DFT results

RPBE on rescaled PBEsol geometries predicts that the (221) face of cubic platinum (Fm-3m) (stepped surface with (111) terraces, unreconstructed) (remark: not checked against measurements) has a work function of 5.3 eV. Experiment gives Pt (Fm-3m) a work function of 5.3 eV (electrode metal).